DFT results

GGA-PBEsol gives W substituting for Ta in TaVO5 (P4/n) (1 in 4) (remark: doubtful) a total magnetization of the cell of 0.091 Bohr magnetons and a maximum local spin moment of 0.012 Bohr magnetons.
optB88-vdW gives a neutral Al-on-Au antisite (8-fold site) in Ca2Au3Zn4Al (P-4m2) (30-atom cell) an average DOS within approximately ±0.4 eV of the Fermi level of 0.423 states/eV per atom.
PET-MAD-S 1.6 (machine-learned potential) gives arsenic on a lattice site (11-fold site) in Ti (P6/mmm, no. 191) (sublattice concentration 1/36) a ΔE_sub of -1.81 eV.
r²SCAN predicts that the SrIrGe3(100) surface (I4mm, no. 107) (6.7 Å thick) has an average DOS within approximately ±0.2 eV of the Fermi level of 0.533 states/eV per atom.
HSE06 gives the (010) surface of RbCaBrI2 (P21/m) (9.2 Å film) an EA of 1.92 eV.
HSE06 predicts that BaMgAg (I4/mmm, no. 139) has an average DOS within approximately ±0.2 eV of the Fermi level of 0.609 states/eV per atom.
HSE12 predicts that the Ba2AlSiP(010) surface (P2_1/m, no. 11) (4.3 Å thick) has a calculated Eg (direct) of 0.927 eV.
r²SCAN gives germanium-site bismuth (4-fold site) in Y2Pd4GaGe3 (C222, no. 21) (sublattice concentration 1/9) a ΔE_sub of 1.09 eV.